amorphous InGaZnO4 with 6.9 OH per nm², band of the symmetric C-H stretch of CH2 bonded to C and O (3 modes per cell) at the reacting site after the step O-H* + Si(OEt)4 → O-Si(OEt)3* + EtOH, 1.2 nm² cell by rev-vdW-DF2 (remark: such values missed their lab check in r2SCAN+rVV10; one small patch, and a learned potential made the glass; the product may have lower forms) => intensity-weighted mean harmonic frequency 2927 cm^-1